Computed values

At the PW6B95-D3(BJ)//ωB97X-D3(BJ) level, gaseous MoOBr2 (remark: the singlet is spin-contaminated, so the true gap may be twice this) shows a ΔEST (singlet minus triplet) of 25.6 kJ mol⁻¹.
According to PBE0-D3(BJ)//ωB97X-D3(BJ), gaseous Mo(HCOO)Cl3 (remark: the singlet is spin-contaminated, so the true gap may be twice this) has a ΔEST (singlet minus triplet) of 36.9 kJ mol⁻¹.
According to r²SCAN-D4//PBE0-D3(BJ), gaseous [W(OMe)5]2 (remark: a ground state's spin is unsure) has an E(singlet) − E(triplet) of -59.6 kJ mol⁻¹.
According to PBE0-D3(BJ)//ωB97X-D3(BJ), gaseous Co(CH3)(CO)2 (remark: the singlet is spin-contaminated, so the true gap may be twice this) has a ΔEST (singlet minus triplet) of 42.2 kJ mol⁻¹.
According to r²SCAN-D4//PBE0-D3(BJ), gaseous Ni(acnac)2 (acnac: 4-methylamino-3-penten-2-onato) (remark: a ground state's spin is unsure) has an E(singlet) − E(triplet) of -7.1 kJ mol⁻¹.
According to PBE0-D3(BJ)//ωB97X-D3(BJ), gaseous ReHCl4 (remark: the singlet is spin-contaminated, so the true gap may be twice this; strong spin-orbit coupling is left out) has a ΔEST (singlet minus triplet) of 29.8 kJ mol⁻¹.
According to ωB97M-V//ωB97X-D3(BJ), gaseous Mo(SiH3O)2I2 (remark: the singlet is spin-contaminated, so the true gap may be twice this) has a ΔEST (singlet minus triplet) of 28.8 kJ mol⁻¹.
At the PW6B95-D3(BJ)//ωB97X-D3(BJ) level, gaseous RhCp (remark: the singlet is spin-contaminated, so the true gap may be twice this) shows a ΔEST (singlet minus triplet) of 25.3 kJ mol⁻¹.
According to ωB97M(2)//PBE0-D3(BJ), gaseous RhHCl2 (remark: a ground state's spin is unsure) has an E(singlet) − E(triplet) of 3.0 kJ mol⁻¹.
At the PBE0-D3(BJ)//ωB97X-D3(BJ) level, gaseous Mo(HCOO)(OH)I2 (remark: the singlet is spin-contaminated, so the true gap may be twice this) shows a ΔEST (singlet minus triplet) of 34.9 kJ mol⁻¹.